DFT results

crystal & space group & functional & result \\
\hline
SrBeSi & P$\bar{6}$m2 & r2SCAN & volumetric mass density 3.20 g/cm³; signed distance to the hull of all other phases (positive above) 46 meV per atom; N(E$_F$) 0.32 per eV per atom \\
TaBeAl$_3$C$_4$ & P$\bar{3}$m1 & r2SCAN & bulk elastic modulus 190 GPa \\
Bi$_2$HgSe$_2$Cl$_4$ & P2$_1$/c & r²SCAN, of the electrons alone, at long wavelengths & refractive index n 2.506; n$_{max}$ − n$_{min}$ 0.304 \\
beryllium titanate & C2/m & r2SCAN & volumetric mass density 3.84 g/cm³; signed distance to the hull of all other phases (positive above) 76 meV per atom; energy of cohesion 6.51 eV per atom \\